Calculated properties

Calculations on In on Hf's site next to N on O's site in monoclinic HfO2 (P21/c) (charge +3, spin 1/2, on the O site with 3 Hf at a mean 2.08 Å, about C1 symmetry, nucleus: Hf with 6 O at 2.06 to 2.16 Å and 1 N at 2.43 Å, 2.43 Å from the atom with the most spin) with PBEsol on HSE06 geometries (remark: the isotropic part lacks core polarization) yield an isotropic hyperfine coupling constant of ¹⁷⁷Hf of -6.75 MHz and a dipolar ¹⁷⁷Hf hyperfine coupling constant T (A∥ = a_iso + 2T) of -0.62 MHz.

Calculations on N replacing O neighboring Y replacing Zr in HfZrO4 (Pc, No. 7) (polar orthorhombic phase, Hf and Zr in alternate (001) planes, charge +3, spin 1/2, on the O site with 1 Hf and 2 Zr at a mean 2.11 Å, about C1 symmetry, nucleus: Hf with 6 O at 1.98 to 2.24 Å and 1 N at 2.25 Å, 2.25 Å from the atom with the most spin) with DFT-HSE06 (remark: the isotropic part lacks core polarization) yield an isotropic hyperfine coupling constant of ¹⁷⁷Hf of -13.7 MHz and a dipolar ¹⁷⁷Hf hyperfine coupling constant T (A∥ = a_iso + 2T) of 4.94 MHz.